DFT (LDA) predicts that t-phase ZrO2 (P42/nmc) with 6.25% Ga (cation-site basis) and 1.56% compensating O vacancies (O-site basis) (coherent with the (111) plane of the polar phase at 0% biaxial strain, in its own most stable orientation, one SQS supercell (Zr30Ga2O63)) (remark: the same calculation in r2SCAN+rVV10 missed its lab check) has a relative energy with respect to the ferroelectric Pca2_1 film of -16.2 meV per formula unit. DFT (r2SCAN) gives Sn-doped m-HfO2 (P21/c), 6.25 cat% Sn (coherent with the (111) plane of the polar phase at 0% biaxial strain, in its own most stable orientation, one SQS supercell (Hf30Sn2O64)) (remark: not checked against measurements; the monoclinic phase is strongly distorted) a relative energy with respect to the ferroelectric Pca2_1 film of 8.6 meV per formula unit. DFT (r2SCAN) gives t-phase Hf0.5Zr0.5O2 (P42/nmc) with 12.5% La (cation-site basis) and 3.12% compensating O vacancies (O-site basis) (coherent with the (001) plane of the polar phase at 0% biaxial strain, in its own most stable orientation, one SQS supercell (Hf14Zr14La4O62)) (remark: the same calculation in r2SCAN+rVV10 missed its lab check; the tetragonal cell is distorted, and is tetragonal only on average) a relative energy with respect to the ferroelectric Pca2_1 film of -10.6 meV per formula unit. DFT (PBEsol) gives antipolar orthorhombic Pbca HfO2 with a cerium cation fraction of 6.25% (coherent with the (001) plane of the polar phase at +3% biaxial strain, in its own most stable orientation, one SQS supercell (Hf30Ce2O64)) (remark: not checked against measurements) a relative energy with respect to the ferroelectric Pca2_1 film of -20.4 meV per formula unit.